## non-crystalline InGaZnO$_{4}$ formed by cooling at 270 kelvin per picosecond, In atom (bonded to 6 O; 3.38 Å from the defect) at an O vacancy holding two H (charge 0; as two H on metals; the missing O was bonded to 1 In, 1 Ga and 2 Zn; nearest metals Ga at 1.9 Å, Zn at 2.1 Å, Zn at 3.1 Å, In at 3.3 Å and In at 3.4 Å)
LAK on r²SCAN geometries results
remark: such values missed their lab check, which had only other elements; a learned potential made the glass; includes a lasting rearrangement of the glass
¹¹⁵In NMR quadrupolar coupling parameter C_Q: 144 MHz